formula & space group & case & functional & remark & result \\
\hline
Sc2FeO3S & P-6m2 & Se substituting for S, 1 in 4 & GGA-PBEsol & - & density of states within about 0.4 eV of the Fermi level 0.269 states/eV per atom; spin polarisation near the Fermi level -69.30 %; net spin moment of the cell 15.15 μB; largest spin moment on one atom 3.447 μB \\
nickel monosilicide & Pmmn & aluminum replacing silicon, x_Al = 25% & GGA-PBEsol & - & density of states within about 0.4 eV of the Fermi level 0.216 states/eV per atom \\
TaNbAsP & Imm2 & Sn substituting for As, 20% Sn & DFT-LDA & - & density of states within about 0.4 eV of the Fermi level 0.320 states/eV per atom \\
SrSnPb2 & P4/mmm & - & WC & doubtful & density of states within about 0.4 eV of the Fermi level 0.456 states/eV per atom \\
Ge$_7$Pb & P3m1 & neutral germanium monovacancy (site 2 of 7), 32-atom simulation cell & GFN1-xTB (tight binding) & - & density of states within about 0.4 eV of the Fermi level 0.309 states/eV per atom \\
Ag$_5$Li$_3$ & P3m1 & - & PW91 & - & density of states within about 0.4 eV of the Fermi level 0.316 states/eV per atom \\
AgCuIn$_4$ & I422 & - & r2SCAN+rVV10 & - & density of states within about 0.4 eV of the Fermi level 0.336 states/eV per atom \\
orthorhombic osmium diboride & Pmmn & neutral boron monovacancy, 24-atom simulation cell & WC & - & density of states within about 0.4 eV of the Fermi level 0.189 states/eV per atom \\